First-principles data

r2SCAN+rVV10 run on GaMe3 adsorbed on fluorinated bixbyite Y2O3(111), with 9.3 F per nm², 0.52 intact molecules per nm² (remark: one of several forms of this termination) finished: length of the shortest adsorbate-to-surface C-Y bond = 2.89 Å, length of the shortest adsorbate-to-surface Ga-O bond = 1.99 Å, largest Ga-C bond length change upon adsorption = 0.068 Å